r2SCAN gives Mg8PtAg2 intermetallic in C2/m a bulk modulus of 54 GPa.